First-principles data

1. In$_7$GaPAs$_7$ (P1), $\mathrm{v_{In}}^{0}$ center (site 3 of 7), 32-atom cell: PBEsol theoretical gap between filled and empty levels 0.000 eV
2. Cd$_3$STe$_2$ (P3m1), $\mathrm{Ag_{Cd}}$ center (next to 1 S and 3 Te), 8.33% Ag: DD-r²SCANH theoretical gap between filled and empty levels 0.000 eV
3. Ba3ZrFe2O9 (P-3m1), S substituting for O (next to 2 Fe), 11.1% S: HSE06 (remark: doubtful: the moment doesn't fit the electron count, so bands are partly filled on this k-mesh) theoretical gap between filled and empty levels 0.000 eV, net spin moment of the cell 8.5 μB, largest spin moment on one atom 3.799 μB
4. RbTlBr3 (R-3), Cs substituting for Rb, 1 in 6: CAM-B3LYP theoretical gap between filled and empty levels 4.428 eV
5. ordered Rb0.5K1.5NaBi (P3m1): PBEsol theoretical gap between filled and empty levels 0.000 eV
6. Hg$_2$SeTe (R3m), $\mathrm{Cd_{Hg}}$ center (next to 4 Te), 1 in 16: PBEsol theoretical gap between filled and empty levels 0.000 eV
7. InAl$_2$AsSb$_2$ (P1), $\mathrm{v_{Sb}}^{0}$ center (next to 3 Al and 1 In), 24-atom cell: r2SCAN theoretical gap between filled and empty levels 0.000 eV
8. Si$_5$C$_3$ (I-42m), $\mathrm{Sb_{Si}}$ center (4-fold site), 4% Sb: PBEsol theoretical gap between filled and empty levels 0.000 eV
9. MgBi$_4$O$_8$ (P-1), $\mathrm{v_{Bi}}^{0}$ center (site 1 of 3), 26-atom cell: LDA theoretical gap between filled and empty levels 0.000 eV
10. MoVTe$_4$ (P-3m1), $\mathrm{Al_{V}}$ center, 1 in 6: HSE06 theoretical gap between filled and empty levels 0.000 eV, net spin moment of the cell 6 μB, largest spin moment on one atom 1.923 μB
11. Pb$_8$STe$_7$ (P-1), $\mathrm{In_{Pb}}$ center (site 2 of 4), 1 in 16: PBEsol theoretical gap between filled and empty levels 0.000 eV
12. NiIn$_2$SnO$_6$ (R3): PBEsol theoretical gap between filled and empty levels 0.177 eV
13. Si$_7$Ge$_2$Sn$_5$ (P1), $\mathrm{Si_{Sn}}^{0}$ center (site 3 of 5), 42-atom cell: r2SCAN theoretical gap between filled and empty levels 0.136 eV
14. Si$_4$Ge$_3$Sn (Amm2), $\mathrm{Si_{Sn}}^{0}$ center, 32-atom cell: AM05 theoretical gap between filled and empty levels 0.132 eV
15. SnGe$_2$C (P-6m2), $\mathrm{Ge_{Sn}}^{0}$ center, 32-atom cell: r2SCAN theoretical gap between filled and empty levels 0.000 eV
16. SiO2 (P212121), Li substituting for Si (site 1 of 2), 1 in 8: DD-r²SCANH theoretical gap between filled and empty levels 4.181 eV, net spin moment of the cell 3 μB, largest spin moment on one atom 0.764 μB
17. InTe-I, $\mathrm{Li_{In}}$ center (4-fold site), 1 in 16: r2SCAN theoretical gap between filled and empty levels 0.000 eV
18. monoclinic In$_2$Ge$_2$O$_7$, $\mathrm{B_{Ge}}$ center, 1 in 6: r²SCAN+D3(BJ)-ATM theoretical gap between filled and empty levels 1.022 eV
19. 2H-MoSe$_2$, $\mathrm{Pd_{Mo}}$ center, 1 in 8: PBEsol theoretical gap between filled and empty levels 0.000 eV
20. Hf$_2$S$_2$SeTe (Pm), $\mathrm{In_{Hf}}$ center (next to 2 S, 2 Se and 2 Te), 1 in 8: rev-vdW-DF2 theoretical gap between filled and empty levels 0.000 eV
21. Pb$_3$SnSe$_4$ (I4/mmm), $\mathrm{Li_{i}}^{0}$ center, 32-atom cell: SCAN+rVV10 theoretical gap between filled and empty levels 0.000 eV
22. KGaH (C2/m), $\mathrm{Cs_{K}}$ center, 1 in 24: r²SCAN+D4 theoretical gap between filled and empty levels 0.000 eV
23. In$_4$NP$_3$ (Pmm2), $\mathrm{S_{N}}$ center, 1 in 4: LDA theoretical gap between filled and empty levels 0.000 eV
24. galena (PbS) (Fm-3m), $\mathrm{Ir_{Pb}}$ center, 12.5% Ir: rev-vdW-DF2 theoretical gap between filled and empty levels 0.000 eV
25. rhombohedral graphite (C) (R-3m), Cl substituting for C, 3.12% Cl: r²SCAN+rVV10 theoretical gap between filled and empty levels 0.000 eV
26. In2GaP3 (Pmn21), neutral P-on-In antisite (site 1 of 2), 24-atom cell: HSE06 theoretical gap between filled and empty levels 0.572 eV
27. SnSi$_{11}$ (P31m), $\mathrm{v_{Si}}^{0}$ center (site 5 of 5), 36-atom cell: HSE06 theoretical gap between filled and empty levels 0.000 eV
28. Ag2FeGeSe4 (Pm), Sb substituting for Ge, 1 in 4: LDA theoretical gap between filled and empty levels 0.000 eV
29. Cd2HgSeTe2 (Cm), Bi substituting for Se, 1 in 6: rSCAN theoretical gap between filled and empty levels 0.000 eV
30. AlB2N3 (Pm), neutral Al vacancy (site 2 of 2), 48-atom cell: DSH theoretical gap between filled and empty levels 2.639 eV, net spin moment of the cell 1 μB, largest spin moment on one atom 0.316 μB
31. pyrochlore Ca$_2$Sb$_2$O$_7$, $\mathrm{Bi_{Sb}}$ center, 1 in 8: HISS theoretical gap between filled and empty levels 1.639 eV
32. In$_6$Al$_2$P$_5$Sb$_3$ (Pm), $\mathrm{v_{P}}^{0}$ center (site 4 of 5), 32-atom cell: PBEsol theoretical gap between filled and empty levels 0.000 eV